Calculations on FeNi2Pt6 [Fmmm] with r2SCAN + SOC yield an orbital moments (spins along c, Fe) of 0.065 μB, an orbital moments (spins along c, Ni) of -0.003 μB, an orbital moments (spins along a, Fe) of 0.070 μB and an orbital moments (spins along a, Ni) of 0.002 μB.
With HSE06 + SOC, we obtain for Bi2Ge3Se6 [R3m] a undoped Seebeck coefficient (a, 300 K) of -1 μV/K, a undoped Seebeck coefficient (a, 600 K) of -5 μV/K, a undoped Seebeck coefficient (c, 300 K) of -13 μV/K, a undoped Seebeck coefficient (c, 600 K) of -15 μV/K and a undoped Seebeck coefficient (c, 900 K) of -7 μV/K.
With DFT (r2SCAN), we obtain for Na2Pt3In [R-3m] a field gradient Vzz (Pt) of -23.3 ×10²¹ V/m² and a field gradient's asymmetry (Pt) of 0.09.
Calculations on antisite zirconium on the hafnium sublattice (ZrHf) in HfZr3O8 [I-42m] (in the growth regime where the defect forms most readily) with r2SCAN with HSE06 band edges yield a formation energy with Fermi level at valence band top (charge +2) of -2.47 eV, a formation energy with Fermi level at valence band top (charge +1) of -0.77 eV and a formation energy with Fermi level at valence band top (charge 0) of -0.07 eV.